DFT results

Calculations on In–O bond cleavage in InF2(H2O)-OIn(OH)2(H2O) (a cluster model of In2O3) by OH⁻ in aqueous solution (3 more waters included explicitly, 1 mol dm⁻³ etchant, proceeds by hydrolysis) with ωB97M-V/SMD//B3LYP-D4 (remark: this method missed its lab check; the metal has fewer neighbors than in many solids, so may react far more easily than its film; the metal may hold too few waters; ωB97M-V's barriers on metals are below measured ones; forms with a further bridge, which can be much lower, were left out) yield an effective activation Gibbs energy at 25 °C (maximum rise above the lowest preceding minimum, reactants included) of 31.7 kJ/mol and a lg(k/s⁻¹) per bond from Eyring theory at 25 °C and c(etchant) = 1 mol/L of 7.2.
With TASK, we obtain for an O vacancy near the interface of HfO2/SiO2 on Si(001) (model 2) (in amorphous HfO2, 3.7 Å away from interface 3, which is the second interface between SiO2 and HfO2, with 3 bonds to Hf) (remark: one site in one model; a lower structure may be missing; the same calculation in HSE06 missed its lab check) a spacing of the (q/q−1) and (q+1/q) charge transition levels, U_eff = ε(q/q−1) − ε(q+1/q), at q = +1 of -0.03 eV.
Calculations on a Ga atom (bonded to 5 O at 1.88 to 2.01 Å) in amorphous In-Ga-Zn-O (In:Ga:Zn = 2:3:1) (defect-free, melt-quenched sample 8) with LAK on r²SCAN geometries (remark: such values missed their lab check; a learned potential made the glass; the sign means little, as η is near 1) yield a ⁷¹Ga C_Q of 10.0 MHz.
Calculations on a Si atom (bonded to 3 O at 1.65 to 1.66 Å and 1 Si at 2.58 Å; 1.6 Å from the defect's centre; 5.2 Å into the amorphous SiO2 from the interface at the Si face (0001) of 4H-SiC) at an O vacancy (charge 0; 3.9 Å into the amorphous SiO2 from the interface at the Si face (0001) of 4H-SiC) in a stack of nitrided SiO2 film on the polar 4H-SiC surfaces with PBEsol ΔSCF on HSE06 geometries (remark: atoms' shifts narrowly missed their lab check; one small model of the interface; the frozen core made Si's shifts 12% too large in test molecules; includes this model's interface dipole) yield a Si 2p core-level shift (CLS) referenced to the average binding energy inside the 4H-SiC with the defect absent of 1.99 eV, an initial-state part of ΔE_B(Si 2p) w.r.t. the mean E_B of interior sites in 4H-SiC with the defect absent of 1.39 eV and a final-state term of ΔBE(Si 2p) vs. avg. BE inside defect-free 4H-SiC of 0.60 eV.
With transition-state theory on r²SCAN+rVV10, we obtain for the reaction Nb-O + NH3 → Nb-NH2 + H-O of one molecule with one Nb-O bond in Nb2O5 with an amorphous structure (for one 3.39 Å Nb–O bond chosen for its low-energy transition state, attacked Nb coordinated by 5 O, leaving O by 2 Nb, Nb–O–Nb angles 113° and 134° to that bond) (remark: not checked against measurements; a learned potential made the glass; other bonds change too; the search is unsure in glasses with a metal; includes the molecule's move from another atom, where it may react more easily; the attacked bond doesn't fully break; no tunnelling or back reaction) a base-10 logarithm of the unimolecular rate constant in s⁻¹ for reaction of the pre-reactive complex at 400 °C of 6.2 and a base-10 logarithm of the unimolecular rate constant in s⁻¹ for reaction of the pre-reactive complex at 900 °C of 9.1.
With ωB97M-V//ωB97X-D3(BJ), we obtain for the gas-phase protonolysis Ir(Me-amd)(CO)2 + HCl → IrCl(CO)2 + HMe-amd (HMe-amd: N,N'-dimethylacetamidine, Me-amd: N,N'-dimethylacetamidinate) (remark: this method missed its lab check on transition metals' reaction enthalpies) a H(products) − H(reactants) at 298 K of 67.3 kJ/mol, a reaction free energy ΔG at 100 °C and 1 bar of 50.0 kJ/mol, a reaction free energy ΔG at 200 °C and 1 bar of 44.3 kJ/mol, a reaction free energy ΔG at 300 °C and 1 bar of 38.5 kJ/mol and a reaction free energy ΔG at 400 °C and 1 bar of 32.6 kJ/mol.
With transition-state theory on RPBE//r²SCAN+rVV10, we obtain for the etch step (*O)2SiF2 + HF(g) → (*O)SiF3 + *OH (HF breaking the Si-O back bond) on amorphous SiO2 with a surface OH concentration of 4.1 × 10¹⁴ cm⁻² (bonded neighbors of one Si in the initial state: F (1.58 Å), F (1.58 Å), O (1.59 Å), O (1.61 Å), lateral cell area 1.45 nm²) (remark: r2SCAN+rVV10 missed its lab check on barriers; one patch of a glass that a learned potential made; one site of one small amorphous model; the surface is metastable, as it has a lower form) a log10 k_ads→TS (s⁻¹) at 25 °C, adsorbed state as reactant of -6.2, a log10 k_ads→TS (s⁻¹) at 250 °C, adsorbed state as reactant of 1.7 and a log10 k_ads→TS (s⁻¹) at 600 °C, adsorbed state as reactant of 5.9.
With transition-state theory on r²SCAN+rVV10, we obtain for a single Zr adatom at a close-packed step of Ir(100) (remark: this method missed its lab check on barriers) a downhill hop rate across the step edge, per path, 25 °C of 1.5e-18 s⁻¹, a downhill hop rate across the step edge, per path, 100 °C of 1.8e-12 s⁻¹, a downhill hop rate across the step edge, per path, 250 °C of 1.5e-05 s⁻¹ and a downhill hop rate across the step edge, per path, 400 °C of 0.10 s⁻¹.
With HSE06 at r²SCAN's lattice, we obtain for the B_Si-Co_i associate in c-Si (charge 0, C3v symmetry, local vibrational mode: the highest of 2, mainly a stretch of Si-B) a harmonic wavenumber for a supercell of 64 lattice sites with single-k-point sampling of 644 cm-1.
With transition-state theory with Eckart tunneling on PW6B95-D3(BJ)//ωB97X-D3(BJ), we obtain for the exchange reaction ZrF4(g) + BCl3(g) → ZrClF3(g) + BCl2F(g) (remark: not checked against measurements; overstated, as the saddle lies below the reactants) a log10 of the high-pressure-limit rate constant (cm³ molecule⁻¹ s⁻¹) at 100 °C of -13.1, a log10 of the high-pressure-limit rate constant (cm³ molecule⁻¹ s⁻¹) at 200 °C of -13.2, a log10 of the high-pressure-limit rate constant (cm³ molecule⁻¹ s⁻¹) at 300 °C of -13.2 and a log10 of the high-pressure-limit rate constant (cm³ molecule⁻¹ s⁻¹) at 400 °C of -13.3.
Calculations on a surface Ti atom (bonded to 8 Si, and to C of the adsorbate; level with the adsorbate-free surface's top heavy atom) beside reacted SiMe3F (split into C3H9Si (on Si and Ti) and F (on Ti)) on clean C54 TiSi2(001) surface (areal coverage of 0.64 per square nanometer) with RPBE ΔSCF on r²SCAN+rVV10 geometries (remark: its lab check passed, but had no case like this; the thin slab distorts; the surface is metastable, as it has a lower form; its calibration, in a metal, may not carry over; other products may be lower) yield a Ti 2p3/2 core-level binding energy relative to E_F (calibrated against one experimental peak) of 453.91 eV.
With PBEsol ΔSCF on r²SCAN+rVV10 geometries, we obtain for a surface Zn atom (bonded to 4 O; 1.3 Å below the adsorbate-free surface's top heavy atom) beside the adsorbed product of the step O-H* + GaCl3 → O-GaCl2* + HCl on hydroxylated wurtzite ZnO(0001), with 5.6 bridging OH per nm² (coverage 0.92 per nm²) (remark: its lab check passed, but had no case like this; the slab has an unscreened polarization field; the slab's own field lowers the top's lines by roughly 0.2 eV against the substrate's; the product may have lower forms) a Zn 2p3/2 CLS relative to the substrate component of 0.59 eV.
With optB88-vdW//rev-vdW-DF2, we obtain for the reaction SiCl2* → SiCl* + Cl* on Ni/Si-terminated NiSi(111) precovered with 3.5 Cl per nm² (1.16 nm² cell) (remark: the same calculation in rev-vdW-DF2 missed its lab check on clean surfaces' barriers; the saddle has no imaginary mode on a rigid slab; the surface itself rearranges) an activation energy from the adsorbed reactant of 0.28 eV, a reverse activation energy relative to the separately adsorbed products of 0.85 eV and a change in apparent activation energy relative to the clean surface, both measured from the gas phase of 0.44 eV.
Calculations on the Si vacancy on Mo/Si-terminated C11b MoSi2(110) (ideal cut) with r²SCAN + transition-state theory with r²SCAN vibrations (remark: this method missed its lab check on pure metals' adatoms; this ideal face wouldn't be stable in equilibrium) yield a lg D_defect (D in cm²/s, 300 °C, along [-110]) of -8.2.
With PBEsol ΔSCF on r²SCAN+rVV10 geometries, we obtain for a C atom (in C2H6In; bonded to 3 H and In; one of 2 alike) of the adsorbed product of the step InMe3 → InMe2* + Me* on Ru(0001)-(2×2) with 0.25 ML of O in hcp sites (areal coverage of 0.99 per square nanometer) (remark: its lab check passed, but had no case like this; the product may have lower forms) a C 1s core-level binding energy relative to E_F (calibrated against one experimental peak) of 284.37 eV.
Calculations on La on Zr's site next to a vacancy of O in HfZrO4 (Pc) (polar orthorhombic phase, Hf and Zr in alternate (001) planes, charge 0, spin 1/2, on the O site with 1 Hf and 2 Zr at a mean 2.11 Å, about C1 symmetry, nucleus: Hf with 7 O at 2.03 to 2.26 Å, 3.51 Å from the atom with the most spin) with HSE (remark: the isotropic part lacks core polarization) yield a ¹⁷⁷Hf A-tensor eigenvalue of smallest magnitude of 20.8 MHz, a hafnium-177 hyperfine interaction tensor eigenvalue with the middle absolute value of 21.5 MHz and a hafnium-177 hyperfine interaction tensor eigenvalue farthest from zero of 23.2 MHz.
With HISS, we obtain for Ta_i in α-Al2O3 (net magnetization 1 μB (q = +4), 0 μB (q = +3)) (remark: the same atoms are lower as another defect; a lower electronic state was found; an unsure charge correction; one vibration describes it poorly; such barriers missed their lab check, and real ones can be far lower) a Marcus barrier for electron capture in charge state +4 of 1.10 eV and a hole capture barrier from Marcus theory (initial charge state +3) of 0.63 eV.
With r²SCAN on HSE06 geometries, we obtain for the C_Si-Ti_Si associate in β-Si3N4 (charge +1, spin 1/2, about C1 symmetry, nucleus: Si with 4 N at 1.72 to 1.73 Å, 1.72 Å from the atom with the most spin, the lower in isotropic coupling's size of 2 such) (remark: the isotropic part lacks core polarization) an isotropic hyperfine constant a(²⁹Si) of 30.8 MHz and a ²⁹Si dipolar hyperfine coupling T (A∥ = a_iso + 2T) of 0.69 MHz.
Calculations on the Mg_Hf-Nb_Hf associate in monoclinic HfO2 (P21/c) (charge 0, spin 1/2, about C1 symmetry, nucleus: Nb with 7 O at 1.84 to 2.31 Å, part of the defect, 4.24 Å from the atom with the most spin) with r²SCAN on HSE06 geometries (remark: transition-metal guests' couplings missed their lab check; this charge is never the stable one; in a test radical the isotropic part was over 25% off the all-electron value) yield an isotropic hyperfine parameter a(⁹³Nb) of 0.19 MHz and an axial part (A∥ − A_iso)/2 of the niobium-93 hyperfine tensor of 0.14 MHz.
With rev-vdW-DF2, we obtain for CH-covered Al-terminated Ni2Al3(10-11) (slab cell with a surface area of 1.21 nm²) (remark: not checked against measurements; lies above a mixture of thinner and denser layers in rev-vdW-DF2) a mean energy of formation per adsorbate from CH4(g) and H2(g) at 9.1 per nm² of 1.10 eV.
Calculations on the Al_Ga-Zn_Ga associate in β-Ga2O3 (charge +1, spin 1, on the Ga site with 4 O at a mean 1.84 Å and the Ga site with 6 O at a mean 2.00 Å, about C1 symmetry, nucleus: O with 1 Ga at 1.92 Å, 1 Al at 1.97 Å and 1 Zn at 2.02 Å, with the most spin) with HSE yield a ¹⁷O HFC principal value A_ii (lowest in magnitude) of 22.9 MHz, an oxygen-17 hyperfine interaction tensor eigenvalue with the middle absolute value of 23.5 MHz, a ¹⁷O HFC principal value A_ii (greatest in magnitude) of -145 MHz and a core-polarisation term of the isotropic ¹⁷O HFCC of 48.2 MHz.
Calculations on the N_Se-V_Se associate in 2H-WSe2 (2H polytype, at the measured lattice, charge -1, C1 symmetry, local vibrational mode: the 3rd highest of 4) with RPBE (remark: the ground state's spin is unsure) yield a harmonic vibrational frequency of 520 cm-1.
With PBEsol on HSE06 geometries, we obtain for Ge on Al's site next to interstitial H in wurtzite AlN (P63mc) (charge +1, spin 1/2, about Cs symmetry, nucleus: Al with 4 N at 1.88 to 1.90 Å, 3.96 Å from the atom with the most spin) (remark: this charge is never the stable one) a quadrupole coupling constant C_Q(²⁷Al) of 1.89 MHz and an integrated spin magnetization in the atom's Voronoi volume of 0.013 electrons.
With HSE, we obtain for C_O in Dy2O3 (Ia-3) a shortest C–O separation, defect charge +6 of 1.39 angstrom and an off-center distance of the C dopant, charge state +6 of 2.65 angstrom.
Calculations on the reaction HfBr4* + SiH3* → HfBr3* + SiH3Br* on Si-terminated HfSi(210) (axes b < c < a) with rev-vdW-DF2 (remark: close to its periodic image, so may depend on the cell's size) yield a hafnium-bromine distance in the activated complex (bond being broken) of 5.23 angstrom, a Br–Si distance in the transition state, forming bond of 2.42 angstrom, an imaginary frequency of the transition state (magnitude, rigid slab) of 51 cm-1, a Q_ads^TS (Bader, net) of -0.68 e and a ZPE(TS) − ZPE(reactant state) of 0.00 eV.
Calculations on Ir_i in RuSi (Pm-3m) with PBEsol on r²SCAN geometries (remark: not checked against measurements; it pushes an atom of Ru off its site) yield a solution energy of Ir relative to bulk Ir of 7.59 eV.
With TASK on r²SCAN geometries, we obtain for B-doped InGaZnO4 (R3m, 6.25% of Ga sites, 7.7×10²⁰ cm⁻³) (crystalline, Ga and Zn in distinct layers, ordered neutral dopants, lattice constants fixed at pristine r2SCAN values, dopant site symmetry m, SOC neglected) (remark: not checked against measurements; the valence band edge is ill-defined) a shift of the lowest VBM sublevel (doped − undoped) of -0.155 eV, a spectral weight in the lowest-energy level arising from valence band edge splitting of 60 %, a doping-induced shift of the second-lowest sublevel of the split valence band edge of 0.304 eV and a spectral weight (SW) of the second lowest of the levels split from the top of the valence band of 31 %.
Calculations on an In atom (neighbours O at 2.04, 2.09, 2.11, 2.21 and 2.38 Å; nearest metal Zn at 3.13 Å; 2.57 Å from the defect) at interstitial H (charge +1; as a hydroxyl; nearest metals In at 2.6 Å, In at 2.7 Å, In at 2.7 Å, In at 3.0 Å and In at 3.1 Å) in amorphous In-Ga-Zn-O (In:Ga:Zn = 4:1:1) with LAK ΔSCF on r²SCAN geometries (remark: not checked against measurements; a learned potential made the glass; without the cell's charged background, about 0.2 eV higher per unit of positive charge) yield an In 3d chemical shift in binding energy, referenced to the average of all In sites in the defect-free film of 0.36 eV.
With r²SCAN+rVV10, we obtain for a single Fe adatom at an A step (with a square microfacet) of Ag(111) an adatom energy at the step bottom relative to the terrace of -0.646 eV.
Calculations on an O atom (bonded to 2 In and 1 Zn; 3.40 Å from the defect) at an O vacancy (charge +2; the missing O was bonded to 2 In and 1 Ga; nearest metals Ga at 2.4 Å, In at 2.4 Å, In at 2.4 Å, Zn at 3.0 Å and In at 3.6 Å) in amorphous In-Ga-Zn oxide (In:Ga:Zn = 1:2:1) with HSE06 on r²SCAN geometries (remark: such values missed their lab check; a learned potential made the glass) yield a ¹⁷O quadrupole coupling constant (C_Q) of -5.10 MHz.
Calculations on the reaction CH2CHNCCH2* → CH2CNCCH2* + H* on Co/Si-terminated CoSi2(110) with harmonic transition-state theory on optB88-vdW//rev-vdW-DF2 (remark: the same calculation in rev-vdW-DF2 missed its lab check on barriers) yield a log10(k_rev/s⁻¹) at 300 °C, per site at unit coverages of 7.4 and a log10 of the reaction probability per gas-surface collision at 300 °C of 0.0.
Calculations on the reaction Al(CH3)3(g) → Al(CH3)2* + CH3* (dissociative adsorption; Al(CH3)2 goes to the Sb atom and CH3 to the In atom) at two bonded surface atoms (bare In and bare Sb) on bare InSb(110) (in-plane supercell area 1.80 nm²) with r²SCAN+rVV10 yield a d(Al–Sb) at the TS (bond formed) of 2.63 angstrom, a d(C–In) at the TS (bond formed) of 2.22 angstrom, a TS bond length of the Al–C bond that is cleaved of 2.91 angstrom and a minimum possible magnitude of the imaginary frequency at the saddle point of 56 cm-1.